1. wurtzite AlN, (Mg_Al–Mg_Al) defect complex, charge +1, spin 3/2, about C1 symmetry, nucleus: N with 3 Al at 1.86 to 1.89 Å and 1 Mg at 2.01 Å, 3.18 Å from the atom with the most spin: DD-PBE0 on HSE06 geometries isotropic ¹⁴N hfcc 2.31 MHz, dipolar hyperfine coupling T of ¹⁴N (A∥ = A_iso + 2T) 3.41 MHz, CQ(¹⁴N) 1.36 MHz, spin density integrated over the atom's Voronoi cell 0.211 electrons